DFT results

- m-ZrO2, niobium–carbon complex (Nb_Zr–C_O), charge -2, spin 1/2, on the O site with 4 Zr at a mean 2.21 Å, about C1 symmetry, nucleus: O with 2 Zr at 2.05 to 2.12 Å and 1 Nb at 2.10 Å, 2.1 Å from the atom with the most spin: HSE06 hybrid DFT smallest-magnitude principal value of the ¹⁷O hyperfine tensor -1.25 MHz, oxygen-17 hyperfine interaction tensor eigenvalue with the middle absolute value 6.15 MHz, ¹⁷O A-tensor eigenvalue of largest magnitude 6.72 MHz, core contribution to the ¹⁷O Fermi contact term 0.69 MHz
- corundum (Al2O3), technetium atom occupying an aluminum lattice site (Tc_Al), charge 0, spin 1, about C1 symmetry, nucleus: O with 3 Al at 1.84 to 2.01 Å and 1 Tc at 2.05 Å, 2.05 Å from the atom with the most spin: HSE06 hybrid DFT smallest-magnitude principal value of the ¹⁷O hyperfine tensor 0.88 MHz, oxygen-17 hyperfine interaction tensor eigenvalue with the middle absolute value 1.90 MHz, ¹⁷O A-tensor eigenvalue of largest magnitude -7.25 MHz, core contribution to the ¹⁷O Fermi contact term 1.13 MHz
- zircon-type HfSiO4, fluorine–fluorine complex (F_O–F_O), charge +1, spin 1/2, about C2 symmetry, nucleus: O with 1 Si at 1.63 Å and 2 Hf at 2.12 to 2.26 Å, 3.49 Å from the atom with the most spin, mean of 2 alike: HSE06 hybrid DFT (remark: this charge is never the stable one) smallest-magnitude principal value of the ¹⁷O hyperfine tensor -0.80 MHz, oxygen-17 hyperfine interaction tensor eigenvalue with the middle absolute value -0.85 MHz, ¹⁷O A-tensor eigenvalue of largest magnitude -2.51 MHz, core contribution to the ¹⁷O Fermi contact term 0.24 MHz
- HfO2 in Pca21, Al on Hf's site next to F on O's site, charge +1, spin 1/2, on the O site with 3 Hf at a mean 2.10 Å, about C1 symmetry, nucleus: O with 3 Hf at 2.01 to 2.21 Å, 2.78 Å from the atom with the most spin: HSE06 hybrid DFT (remark: a lower, rearranged state exists; the electron may be partly the host's own) smallest-magnitude principal value of the ¹⁷O hyperfine tensor -0.89 MHz, oxygen-17 hyperfine interaction tensor eigenvalue with the middle absolute value -1.01 MHz, ¹⁷O A-tensor eigenvalue of largest magnitude -17.4 MHz, core contribution to the ¹⁷O Fermi contact term 4.47 MHz
- beta-Ga2O3, cadmium atom occupying a gallium lattice site (Cd_Ga), charge 0, spin 1/2, on the Ga site with 6 O at a mean 2.00 Å, about C1 symmetry, nucleus: O with 2 Ga at 1.81 to 1.90 Å and 1 Cd at 2.17 Å, 3.42 Å from the atom with the most spin: HSE06 hybrid DFT smallest-magnitude principal value of the ¹⁷O hyperfine tensor 4.18 MHz, oxygen-17 hyperfine interaction tensor eigenvalue with the middle absolute value 4.29 MHz, ¹⁷O A-tensor eigenvalue of largest magnitude -23.8 MHz, core contribution to the ¹⁷O Fermi contact term 7.85 MHz
- HfZrO4 in Pc, No. 7, yttrium–titanium complex (Y_Zr–Ti_Hf), polar orthorhombic phase, Hf and Zr in alternate (001) planes, charge 0, spin 1/2, about C1 symmetry, nucleus: O with 1 Ti at 1.93 Å, 1 Zr at 2.29 Å and 1 Hf at 2.46 Å, 2.23 Å from the atom with the most spin: HSE06 hybrid DFT (remark: a lower, rearranged state exists) smallest-magnitude principal value of the ¹⁷O hyperfine tensor 23.5 MHz, oxygen-17 hyperfine interaction tensor eigenvalue with the middle absolute value 24.3 MHz, ¹⁷O A-tensor eigenvalue of largest magnitude -209 MHz, core contribution to the ¹⁷O Fermi contact term 68.2 MHz